DFT results

Q: What does HSE06+SOC give for negative charge carriers (e⁻) in rhombohedral Ag3BiS3 [R3c]?
A: The thermoelectric power at 300 K and a carrier density of 1e+18 cm⁻³ is -527 uV/K, the thermoelectric power at 300 K and a carrier density of 1e+19 cm⁻³ is -330 uV/K, the thermoelectric power at 300 K and a carrier density of 1e+20 cm⁻³ is -147 uV/K and the thermoelectric power at 300 K and a carrier density of 1e+21 cm⁻³ is -40 uV/K.

Q: What does HSE06+SOC give for negative charge carriers (e⁻) in tetragonal AgIn2AsTe2 [I-4m2]?
A: The thermoelectric power at 300 K and a carrier density of 1e+18 cm⁻³ is -131 uV/K and the thermoelectric power at 300 K and a carrier density of 1e+19 cm⁻³ is -45 uV/K.

Task: estimate the HSE06+SOC result for holes in Zr3Ni4Ge4 [Immm].
Answer: thermoelectric power at 300 K and a carrier density of 1e+18 cm⁻³ 10 uV/K, thermoelectric power at 300 K and a carrier density of 1e+19 cm⁻³ 10 uV/K, thermoelectric power at 300 K and a carrier density of 1e+20 cm⁻³ 11 uV/K and thermoelectric power at 300 K and a carrier density of 1e+21 cm⁻³ 20 uV/K

Q: What does r2SCAN+SOC give for holes in orthorhombic KNaTe [Pnma]?
A: The thermoelectric power at 300 K and a carrier density of 1e+18 cm⁻³ is 542 uV/K, the thermoelectric power at 300 K and a carrier density of 1e+19 cm⁻³ is 348 uV/K, the thermoelectric power at 300 K and a carrier density of 1e+20 cm⁻³ is 180 uV/K and the thermoelectric power at 300 K and a carrier density of 1e+21 cm⁻³ is 58 uV/K.

Q: What does HSE06+SOC give for holes in orthorhombic Ba2YScS5 [Cmc2_1]?
A: The thermoelectric power at 300 K and a carrier density of 1e+18 cm⁻³ is 470 uV/K, the thermoelectric power at 300 K and a carrier density of 1e+19 cm⁻³ is 276 uV/K, the thermoelectric power at 300 K and a carrier density of 1e+20 cm⁻³ is 107 uV/K and the thermoelectric power at 300 K and a carrier density of 1e+21 cm⁻³ is 40 uV/K.

Task: estimate the r2SCAN+SOC result for negative charge carriers (e⁻) in orthorhombic TlAgSe [Pnma] (remark: The undoped crystal's own electrons and holes change the coefficient by 10 μV/K or more up to 10¹⁹ per cm³ at 900 K, and the second set's often at heavier doping and lower temperature too. Those values hang on the gap, and on giving electrons and holes the same relaxation time. r2SCAN usually makes a gap too narrow. HSE06 gives these bands a gap of 0.99 eV).
Answer: thermoelectric power at 300 K and a carrier density of 1e+18 cm⁻³ -435 uV/K, thermoelectric power at 300 K and a carrier density of 1e+19 cm⁻³ -248 uV/K, thermoelectric power at 300 K and a carrier density of 1e+20 cm⁻³ -101 uV/K and thermoelectric power at 300 K and a carrier density of 1e+21 cm⁻³ -45 uV/K

Task: estimate the r2SCAN+SOC result for holes in tetragonal bismuth oxytelluride (Bi2O2Te) [I4/mmm] (remark: The undoped crystal's own electrons and holes change the coefficient by 10 μV/K or more up to 10²⁰ per cm³ at 300 K, up to 10²⁰ at 600 K and up to 10²⁰ at 900 K, and the second set's often at heavier doping and lower temperature too. Those values, of which some even have their sign reversed, hang on the overlap, and on giving electrons and holes the same relaxation time. r2SCAN can close a real gap. HSE06 gives these bands a gap of 0.05 eV).
Answer: thermoelectric power at 300 K and a carrier density of 1e+18 cm⁻³ 19 uV/K, thermoelectric power at 300 K and a carrier density of 1e+19 cm⁻³ 30 uV/K, thermoelectric power at 300 K and a carrier density of 1e+20 cm⁻³ 84 uV/K and thermoelectric power at 300 K and a carrier density of 1e+21 cm⁻³ 30 uV/K

Q: What does r2SCAN+SOC give for negative charge carriers (e⁻) in monoclinic Cu2HgSiTe3S [Cm] (remark: The undoped crystal's own electrons and holes change the coefficient by 10 μV/K or more up to 10¹⁹ per cm³ at 600 K and up to 10¹⁹ at 900 K, and the second set's often at heavier doping and lower temperature too. Those values hang on the gap, and on giving electrons and holes the same relaxation time. r2SCAN usually makes a gap too narrow. HSE06 gives these bands a gap of 0.70 eV)?
A: The thermoelectric power at 300 K and a carrier density of 1e+18 cm⁻³ is -271 uV/K, the thermoelectric power at 300 K and a carrier density of 1e+19 cm⁻³ is -117 uV/K and the thermoelectric power at 300 K and a carrier density of 1e+20 cm⁻³ is -44 uV/K.

Q: What does HSE06+SOC give for electrons in K2LiBO3 [C2]?
A: The thermoelectric power at 300 K and a carrier density of 1e+18 cm⁻³ is -413 uV/K, the thermoelectric power at 300 K and a carrier density of 1e+19 cm⁻³ is -221 uV/K and the thermoelectric power at 300 K and a carrier density of 1e+20 cm⁻³ is -73 uV/K.

Task: estimate the r2SCAN+SOC result for negative charge carriers (e⁻) in monoclinic Sr2CaSnSe4 [P2/m].
Answer: thermoelectric power at 300 K and a carrier density of 1e+18 cm⁻³ -496 uV/K, thermoelectric power at 300 K and a carrier density of 1e+19 cm⁻³ -305 uV/K, thermoelectric power at 300 K and a carrier density of 1e+20 cm⁻³ -149 uV/K and thermoelectric power at 300 K and a carrier density of 1e+21 cm⁻³ -41 uV/K

Task: estimate the HSE06+SOC result for holes in Ga3AlO6 [R-3].
Answer: thermoelectric power at 300 K and a carrier density of 1e+18 cm⁻³ 719 uV/K, thermoelectric power at 300 K and a carrier density of 1e+19 cm⁻³ 521 uV/K, thermoelectric power at 300 K and a carrier density of 1e+20 cm⁻³ 325 uV/K and thermoelectric power at 300 K and a carrier density of 1e+21 cm⁻³ 146 uV/K

Q: What does HSE06+SOC give for holes in Cu2InAlSe3S [P1]?
A: The thermoelectric power at 300 K and a carrier density of 1e+18 cm⁻³ is 536 uV/K, the thermoelectric power at 300 K and a carrier density of 1e+19 cm⁻³ is 343 uV/K, the thermoelectric power at 300 K and a carrier density of 1e+20 cm⁻³ is 179 uV/K and the thermoelectric power at 300 K and a carrier density of 1e+21 cm⁻³ is 72 uV/K.

Q: What does r2SCAN+SOC give for negative charge carriers (e⁻) in orthorhombic MgTa2S4 [Imm2] (remark: The undoped crystal's own electrons and holes change the coefficient by 10 μV/K or more up to 10¹⁸ per cm³ at 300 K, up to 10¹⁹ at 600 K and up to 10²⁰ at 900 K, and the second set's often at heavier doping and lower temperature too. Those values hang on the gap, and on giving electrons and holes the same relaxation time. r2SCAN usually makes a gap too narrow. HSE06 gives these bands a gap of 0.48 eV)?
A: The thermoelectric power at 300 K and a carrier density of 1e+18 cm⁻³ is -479 uV/K, the thermoelectric power at 300 K and a carrier density of 1e+19 cm⁻³ is -309 uV/K, the thermoelectric power at 300 K and a carrier density of 1e+20 cm⁻³ is -150 uV/K and the thermoelectric power at 300 K and a carrier density of 1e+21 cm⁻³ is -55 uV/K.

Q: What does HSE06+SOC give for holes in trigonal AgInP2Se6 [P-31c]?
A: The thermoelectric power at 300 K and a carrier density of 1e+18 cm⁻³ is 626 uV/K, the thermoelectric power at 300 K and a carrier density of 1e+19 cm⁻³ is 429 uV/K, the thermoelectric power at 300 K and a carrier density of 1e+20 cm⁻³ is 239 uV/K and the thermoelectric power at 300 K and a carrier density of 1e+21 cm⁻³ is 91 uV/K.

Q: What does HSE06+SOC give for holes in rhombohedral CoAuS2 [R-3m]?
A: The thermoelectric power at 300 K and a carrier density of 1e+18 cm⁻³ is 422 uV/K, the thermoelectric power at 300 K and a carrier density of 1e+19 cm⁻³ is 231 uV/K, the thermoelectric power at 300 K and a carrier density of 1e+20 cm⁻³ is 90 uV/K and the thermoelectric power at 300 K and a carrier density of 1e+21 cm⁻³ is 36 uV/K.

Q: What does HSE06+SOC give for electrons in BaLaAgTe2S [Cmcm]?
A: The thermoelectric power at 300 K and a carrier density of 1e+18 cm⁻³ is -412 uV/K, the thermoelectric power at 300 K and a carrier density of 1e+19 cm⁻³ is -220 uV/K and the thermoelectric power at 300 K and a carrier density of 1e+20 cm⁻³ is -73 uV/K.

Task: estimate the HSE06+SOC result for negative charge carriers (e⁻) in tetragonal Al2CS [I-42d].
Answer: thermoelectric power at 300 K and a carrier density of 1e+18 cm⁻³ -353 uV/K, thermoelectric power at 300 K and a carrier density of 1e+19 cm⁻³ -168 uV/K and thermoelectric power at 300 K and a carrier density of 1e+20 cm⁻³ -52 uV/K

Q: What does HSE06+SOC give for negative charge carriers (e⁻) in stannite copper magnesium tin sulfide?
A: The thermoelectric power at 300 K and a carrier density of 1e+18 cm⁻³ is -300 uV/K, the thermoelectric power at 300 K and a carrier density of 1e+19 cm⁻³ is -126 uV/K and the thermoelectric power at 300 K and a carrier density of 1e+20 cm⁻³ is -35 uV/K.

Q: What does r2SCAN+SOC give for holes in orthorhombic BaSbF5 [Pbcm]?
A: The thermoelectric power at 300 K and a carrier density of 1e+18 cm⁻³ is 617 uV/K, the thermoelectric power at 300 K and a carrier density of 1e+19 cm⁻³ is 419 uV/K, the thermoelectric power at 300 K and a carrier density of 1e+20 cm⁻³ is 226 uV/K and the thermoelectric power at 300 K and a carrier density of 1e+21 cm⁻³ is 65 uV/K.

Task: estimate the HSE06+SOC result for holes in double perovskite Na2LiAlH6.
Answer: thermoelectric power at 300 K and a carrier density of 1e+18 cm⁻³ 553 uV/K, thermoelectric power at 300 K and a carrier density of 1e+19 cm⁻³ 356 uV/K, thermoelectric power at 300 K and a carrier density of 1e+20 cm⁻³ 171 uV/K and thermoelectric power at 300 K and a carrier density of 1e+21 cm⁻³ 50 uV/K

Task: estimate the HSE06+SOC result for negative charge carriers (e⁻) in monoclinic YMoN3 [P2_1/m].
Answer: thermoelectric power at 300 K and a carrier density of 1e+18 cm⁻³ -485 uV/K, thermoelectric power at 300 K and a carrier density of 1e+19 cm⁻³ -290 uV/K, thermoelectric power at 300 K and a carrier density of 1e+20 cm⁻³ -118 uV/K and thermoelectric power at 300 K and a carrier density of 1e+21 cm⁻³ -36 uV/K

Q: What does HSE06+SOC give for electrons in AsTeS2 [P1]?
A: The thermoelectric power at 300 K and a carrier density of 1e+18 cm⁻³ is -507 uV/K, the thermoelectric power at 300 K and a carrier density of 1e+19 cm⁻³ is -311 uV/K, the thermoelectric power at 300 K and a carrier density of 1e+20 cm⁻³ is -129 uV/K and the thermoelectric power at 300 K and a carrier density of 1e+21 cm⁻³ is -24 uV/K.

Task: estimate the HSE06+SOC result for negative charge carriers (e⁻) in tetragonal CuBe2GaTe4 [I-42m].
Answer: thermoelectric power at 300 K and a carrier density of 1e+18 cm⁻³ -355 uV/K, thermoelectric power at 300 K and a carrier density of 1e+19 cm⁻³ -170 uV/K and thermoelectric power at 300 K and a carrier density of 1e+20 cm⁻³ -51 uV/K

Task: estimate the HSE06+SOC result for holes in monoclinic Pt2TeSe3 [C2/m].
Answer: thermoelectric power at 300 K and a carrier density of 1e+18 cm⁻³ 523 uV/K, thermoelectric power at 300 K and a carrier density of 1e+19 cm⁻³ 361 uV/K, thermoelectric power at 300 K and a carrier density of 1e+20 cm⁻³ 168 uV/K and thermoelectric power at 300 K and a carrier density of 1e+21 cm⁻³ 24 uV/K